First-principles data

Q: What does r²SCAN give for AuBiCa4 (P21/m, monoclinic)?
A: The EFG tensor eigenvalue V_zz for Au is -23.2 ×10²¹ V/m², the EFG asymmetry (Au) is 0.38, the Au quadrupolar coupling constant C_Q (absolute value) is 307 MHz and the highest-frequency Au NQR line is 157 MHz.

Q: What does r2SCAN+SOC give for Te2Y (P4/nmm, tetragonal) (remark: The undoped crystal's own electrons and holes change the coefficient by 10 μV/K or more up to 10²⁰ per cm³ at 300 K, up to 10²¹ at 600 K and up to 10²¹ at 900 K, and the second set's often at heavier doping and lower temperature too. Those values hang on the overlap, and on giving electrons and holes the same relaxation time. r2SCAN can close a real gap)?
A: The S (undoped, 600 K) is 2 uV/K.

Q: What does r²SCAN give for the 193Ir Mössbauer parameters of IrTa (P21/m, monoclinic)?
A: The quadrupolar splitting for Ir is 0.87 mm/s, the EFG tensor eigenvalue V_zz for Ir is 5.64 ×10²¹ V/m² and the EFG asymmetry (Ir) is 0.14.

Task: estimate the r2SCAN+SOC result for CrVF5 (C2/c).
Answer: magnetocrystalline anisotropy constant 0.043 MJ/m³ and E_MCA 0.012 meV per magnetic atom

Q: What does r2SCAN+SOC give for Co2NiTi6 (Fmmm, orthorhombic)?
A: The magnetocrystalline anisotropy constant is 0.0075 MJ/m³ and the E_MCA is 0.0030 meV per magnetic atom.

Q: What does HSE06+SOC give for Ag4CdGe2S7 (Cc, monoclinic)?
A: The Seebeck coefficient α (undoped, direction of maximum σ, T = 900 K) is -962 uV/K, the intrinsic Seebeck coefficient along the second most conductive axis at 900 K is -915 uV/K and the thermopower S at 900 K (undoped, direction of third-highest electrical conductivity) is -888 uV/K.

Q: What does r2SCAN+SOC give for Fe2Pd8Cu (C2/m)?
A: The orbital magnetic moment of iron with spins along the b axis is 0.058 μB, the orbital magnetic moment of copper with spins along the b axis is 0.002 μB, the μ_orb of Fe (spins ∥ [0.82 0 1]) is 0.061 μB and the μ_orb of Cu (spins ∥ [0.82 0 1]) is 0.003 μB.

Task: estimate the r2SCAN+SOC result for holes in the valence band of As2Sn2Te5 (P-3m1, trigonal) (remark: The undoped crystal's own electrons and holes change the coefficient by 10 μV/K or more up to 10¹⁹ per cm³ at 300 K, up to 10²⁰ at 600 K and up to 10²⁰ at 900 K, and the second set's often at heavier doping and lower temperature too. Those values hang on the gap, and on giving electrons and holes the same relaxation time. r2SCAN usually makes a gap too narrow).
Answer: thermopower S with 1e+21 carriers/cm³ at 300 K 37 uV/K

Q: What does r2SCAN shifted to the HSE06 gap give for AsFeNa (P4/nmm, tetragonal)?
A: The static refractive index n(0) is 3.22, the electronic dielectric constant is 10.5, the refractive index at a wavelength of 589 nm is 4.25, the optical anisotropy Δn in the long-wavelength limit is 0.743, the double refraction for 589 nm light is 1.778 and the direct absorption edge (α = 1 μm⁻¹) is 1.44 eV.

Task: estimate the r2SCAN+SOC result for Mo5Cr (Cmmm).
Answer: orbital magnetic moment of chromium with spins along the b axis -0.004 μB and m_L(Cr) with spins along the c direction -0.002 μB

Q: What does r2SCAN+SOC give for Fe3Rh5 (Cmmm)?
A: The magnetocrystalline anisotropy constant is 0.18 MJ/m³, the E_MCA is 0.041 meV per magnetic atom, the magnetocrystalline anisotropy field μ₀H_A is 0.32 T, the magnetic hardness parameter is 0.34 and the upper limit of the energy product is 285 kJ/m³.

Q: What does r²SCAN give for AuHfIrZn (I-4m2, tetragonal)?
A: The EFG tensor eigenvalue V_zz for Hf is -5.41 ×10²¹ V/m², the Hf quadrupolar coupling constant C_Q (absolute value) is 441 MHz, the highest-frequency Hf NQR line is 94.4 MHz, the EFG tensor eigenvalue V_zz for Ir is -17.0 ×10²¹ V/m² and the EFG asymmetry (Ir) is 0.00.

Task: estimate the r2SCAN+U result for CoNd2O14S2Te2 (P-1, triclinic) (evaluated at temperature T = 300 K).
Answer: Λ_median of heat-carrying phonons 19 nm and median lifetime of heat-carrying phonons 8.0 ps

Q: What does G₀W₀@r2SCAN give for FeGa3 (P42/mnm, tetragonal) (r2SCAN-optimized structure)?
A: The calculated direct band gap is 0.84 eV.

Q: What does r2SCAN+SOC give for AuBr4Rb (P21/c, monoclinic) (remark: The undoped crystal's own electrons and holes change the coefficient by 10 μV/K or more up to 10¹⁸ per cm³ at 900 K, and the second set's often at heavier doping and lower temperature too. Those values hang on the gap, and on giving electrons and holes the same relaxation time. r2SCAN usually makes a gap too narrow. HSE06 gives these bands a gap of 2.38 eV; The holes are so heavy that they may hop rather than move in bands, which the calculation assumes)?
A: The intrinsic Seebeck coefficient along the second most conductive axis at 900 K is -7 uV/K.

Task: estimate the r2SCAN+SOC result for Co3Ti2Y (P4/mmm, tetragonal).
Answer: m_L(Y) with spins along the c direction -0.007 μB, m_L(Ti) with spins along the c direction -0.012 μB, orbital moment per Y atom (M ∥ a) -0.005 μB and orbital moment per Ti atom (M ∥ a) -0.015 μB

Task: estimate the r²SCAN result for In5Ir2Sr (Immm, orthorhombic).
Answer: Ir quadrupolar coupling constant C_Q (absolute value) 191 MHz and highest-frequency Ir NQR line 107 MHz

Q: What does r2SCAN+rVV10 with HSE06 band edges give for the CsPbBr3 (100) [Pm-3m]/Ba3P4 (010) [Fdd2] interface (remark: this method missed its lab check)?
A: The E_c(CsPbBr3) - E_c(Ba3P4) is -0.63 eV.

Q: What does r²SCAN give for Zr-site Sr adjacent to O-site Cl (Sr_Zr–Cl_O) in monoclinic O2Zr (remark: the host may rearrange around Cl_O(+3); the host may rearrange around Sr_Zr(0))?
A: The pair binding energy (Cl_O••• + Sr_Zr× → (Cl_O-Sr_Zr)•••, positive if bound) is 1.14 eV.

Q: What does r2SCAN+SOC give for SrMn2Ge2 (I4/mmm)?
A: The m_L(Mn) with spins along the c direction is 0.013 μB and the orbital moment per Mn atom (M ∥ a) is 0.011 μB.

Q: What does r2SCAN with HSE06 band edges give for Sb-site Ge (Ge_Sb) in Ga3O14SbSi2Sr3 (P321, trigonal) (optimal growth conditions for forming the defect) (remark: further charges may be stable)?
A: The defect formation enthalpy with the Fermi energy at midgap is 0.04 eV.

Task: estimate the r2SCAN+SOC result for Fe6PtRh (P4/mmm, tetragonal).
Answer: magnetocrystalline anisotropy constant -0.30 MJ/m³ and E_MCA -0.032 meV per magnetic atom

Task: estimate the r²SCAN result for AgAu4Zn8 (Pmm2, orthorhombic).
Answer: EFG tensor eigenvalue V_zz for Ag 2.92 ×10²¹ V/m²

Q: What does r2SCAN+rVV10 give for Sb2SnTe4 (R-3m, rhombohedral)?
A: The EFG tensor eigenvalue V_zz for Sn is 0.33 ×10²¹ V/m², the EFG tensor eigenvalue V_zz for Sb is -0.44 ×10²¹ V/m², the EFG asymmetry (Sb) is 0.00, the Sb quadrupolar coupling constant C_Q (absolute value) is 5.78 MHz and the highest-frequency Sb NQR line is 1.74 MHz.